Calculated properties

According to PBEsol, C at the Rh(111)/TiN(111) coincidence interface with Ti-terminated TiN (one solute atom per 1.00 nm², matched at 16:13 surface cells, rotated by 13.9°, TiN strained by -0.4% and -0.4%) (remark: not checked against measurements; an idealized interface, with no sites tried inside the TiN) has a lowest segregation energy, referenced to an interstitial site in bulk Rh (negative values favour segregation) of -0.78 eV.